Calculated properties

Q: What does r2SCAN meta-GGA give for La2YRh4Ge3 (P-4m2)?
A: The optical reflectivity R at 450 nm is 44 %, the optical reflectivity R at 550 nm is 51 %, the optical reflectivity R at 633 nm is 47 % and the optical reflectivity R at 650 nm is 46 %.